Calculated properties

Compound	Space group	Case	Functional	Bader charge of the Bi atom (defect charge +1) [e]	Bader charge of the Bi atom (defect charge 0) [e]	Bader charge of the Bi atom (defect charge -1) [e]
Ge4Se3S	P-1	Bi on S's site, an ordered alloy	r2SCAN+rVV10	0.22	0.01	-0.11